Calculated properties

## Zr6FeAs2 (P-62m)
r2SCAN meta-GGA results
average volume per atom: 19 Å³/atom

## tetragonal TaPd$_6$Zn (P4/mmm, tetragonal)
HSE06 hybrid DFT results
average volume per atom: 15 Å³/atom

## W2Sn2TeS7 (P1)
rVV10 results
average volume per atom: 23 Å³/atom

## Cd3HgS4 (Pm-3m)
r2SCAN meta-GGA results
average volume per atom: 21 Å³/atom